Nb5BeSi2 in I4/mcm by GGA-PBEsol → shear modulus 93 GPa, Young's modulus 241 GPa